formula & system & functional & remark & result \\
\hline
V_O+N near the interface of Al2O3 and Ga-terminated GaAs(001) & 0.1 Å into the amorphous Al2O3 from interface 1, the upper cation-terminated (001) face of GaAs against Al2O3 & r2SCAN & one site in one model; includes a wider rearrangement of the stack; a lower structure may be missing; not checked against measurements & ΔE_rxn for passivation at EF = (EC + EV)/2 of GaAs (molecular N2 reservoir, negative = exothermic) 0.29 eV; passivation energy ΔE_pass with NH3 as precursor and 3/2 H2 as by-product (negative = exothermic), EF at midgap of GaAs 1.28 eV \\
V_O–N complex near the Al2O3/4H-SiC(0001) interface & 0.8 Å into a-Al2O3 from interface 1, Al2O3/4H-SiC(0001) (Si face) & HSE06 & one site in one model; includes a wider rearrangement of the stack; not checked against measurements & reaction energy of defect passivation against molecular N2, with the Fermi level half the band gap above the 4H-SiC valence band edge (positive if endothermic, negative if exothermic) -1.41 eV; ΔEr of passivation by NH3 releasing 3/2 H2 (ΔEr < 0 exothermic), EF = midgap of 4H-SiC -0.30 eV \\
near-interfacial V_O (N added) in Al2O3/Si(001) & a-Al2O3, 0.2 Å from interface 1 = upper Si(001) surface in contact with Al2O3 & r2SCAN & one site in one model; not checked against measurements & reaction energy ΔE for passivation with a reservoir of N2 molecules (Fermi level in the middle of the silicon band gap, negative when exothermic) -1.76 eV; E(products) − E(reactants) for passivation by NH3 yielding 3/2 H2, with εF at silicon midgap -0.77 eV \\
V_As–N complex near the Al2O3/cation-terminated In0.5Ga0.5As(001) interface & d = 2.0 Å into In0.5Ga0.5As, measured from interface 1 (Al2O3 on the upper, cation-terminated (001) face of In0.5Ga0.5As) & HISS & one site in one model; includes a wider rearrangement of the stack; not checked against measurements & ΔE_rxn for passivation at EF = (EC + EV)/2 of In0.5Ga0.5As (molecular N2 reservoir, negative = exothermic) -0.14 eV; passivation energy ΔE_pass with NH3 as precursor and 3/2 H2 as by-product (negative = exothermic), EF at midgap of In0.5Ga0.5As 1.09 eV \\